{"compound": "dissociation step CH3NC(CH3)(O)NCH3(ad) → MeC(NMe)2(ad) + O(ad) on Ru(0001)", "system": "Me-amd: N,N'-dimethylacetamidinate", "method": "RPBE//rev-vdW-DF2", "remark": "not checked against measurements", "surface reaction energy ΔE, each adsorbate in its own cell [eV]": -1.37}
{"compound": "methylated amorphous SiO2 (a model of SiOCH), with 2.8 Si-CH3 and 1.4 OH per nm²", "system": "reaction O-H* + HfCl4 → O-HfCl3* + HCl, 1.45 nm² cell", "method": "rev-vdW-DF2//r2SCAN+rVV10", "remark": "not checked against measurements; one patch of a glass that a learned potential made; the slab may have a lower form", "reaction energy to the adsorbed products, relative to the separated reactants [eV]": -0.45, "E(separated products) − E(separated reactants) [eV]": -0.17, "E(separated products) − E(separated reactants), with the surface annealed [eV]": -0.26, "ΔE_des (gaseous product) [eV]": 0.27}
{"compound": "CH3N* → CH2N* + H* on Mo(111)", "method": "optB88-vdW//rev-vdW-DF2", "remark": "not checked against measurements", "surface reaction energy ΔE, each adsorbate in its own cell [eV]": -0.22}